Computed values

Formula; Space group; Case; Method; Remark; Result
amorphous InGaZnO4 (cooled at 3 K/ps); -; O atom (neighbours Ga at 1.83 Å (which has 5 O), In at 2.11 Å (5 O), In at 2.20 Å (6 O)), defect-free, quenched sample 1, 1 eV broadening, energy scale calibrated to ZnO's measured peak; r2SCAN with a full core hole; "not checked against measurements; a learned potential made the glass"; "O K-edge XANES peak height (absolute cross section, peak 1 of 2) 0.90 Mb; σ_peak (O K-edge, 2nd of 2 peaks) 1.09 Mb"
diamond cubic Si; Fd3̄m, #227; carbon in an interstitial position paired with substitutional platinum, charge +1, Cs symmetry, atom: the defect's C, with 3 Si as neighbours; DFT-r2SCAN; -; "maximum eigenvalue of the atom's 3×3 on-site Hessian block (all other atoms frozen) 38.3 eV/Å²; on-site force constant along the intermediate principal axis (all other atoms fixed) 16.1 eV/Å²; on-site IFC (softest axis, other atoms fixed) 3.95 eV/Å²"
fragmentation of adsorbed Al(C₂H₅)₂(CH₃) into Al(C₂H₅)₂ and CH₃ adspecies on Al-terminated Al₃Ta(110); -; -; rev-vdW-DF2; "this method missed its lab check; no saddle, as the path falls straight to the products; the top lies below the separated reactants or products"; "barrier along the proposed path, relative to the adsorbed reactant 0.06 eV; apparent activation energy along the proposed path, relative to the reactant in the gas phase -1.29 eV"
reaction Cu(acac)2* → Cu(acac)* + acac* on Al-terminated θ-CuAl2(001) precovered with 10.9 O per nm²; -; 1.83 nm² cell, acac: acetylacetonate; r2SCAN+rVV10//rev-vdW-DF2; "the same calculation in rev-vdW-DF2 missed its lab check on clean surfaces' barriers; the surface itself rearranges; a bond is so stretched that an adsorbate may be little more than its pieces; the layer rearranges into a higher form than its reference, and a lower one may exist; an adsorbed state may be short-lived; the layer has a lower arrangement that the search missed; counts from the reactant's rearranged layer; the top may be too high, as its layer is in a higher form than the reactant's; only an estimate, as no saddle converged; further bonds break past the saddle"; Ea,rev (from separately adsorbed products) 1.85 eV